Simulation summary

LDA run on CuHg2AlSe4 (I-4), In_Al defect, 1 in 4 finished: calculated E_gap (HOMO-LUMO) = 0.000 eV
HSE06 run on SrCaCu2F8 (I-4) finished: calculated E_gap (HOMO-LUMO) = 5.080 eV, largest local spin magnetic moment μ_spin = 0.835 Bohr magnetons
HSE06 run on HgZn2S2Te (P3m1) finished: calculated E_gap (HOMO-LUMO) = 0.176 eV
r²SCAN+SOC run on In5GaNAs5 (P1), Al_In defect (site 5 of 5), 1 in 10 finished: calculated E_gap (HOMO-LUMO) = 0.000 eV